DFT results

Compound; System; Theory; Remark; Formation energy of the Mo vacancy [eV]; Formation energy of the Mo self-interstitial [eV]
Mo self-diffusion along the coincidence interface of Mo(110) with two sheets of graphene; matched at 16:22 surface cells, rotated by 6.2°, graphene strained by -0.1% and -2.6%; rev-vdW-DF2; "the same calculation in r2SCAN missed its lab check; an idealized interface"; 0.71; 2.98